Computed values

GAM predicts that a slab model of the (100) surface of Ni6 Sc2 Si1 (ca. 8 Å thick, in the ordered crystal's own setting, outermost Ni sites occupied by Pt) has a vacuum work function of 4.36 eV.
PBEsol predicts that a slab model of the (001) surface of Ge1 Mn1 Y1 (with a thickness of about 14 Å, orientation given in the ordered crystal's own axes) has a vacuum work function of 2.96 eV.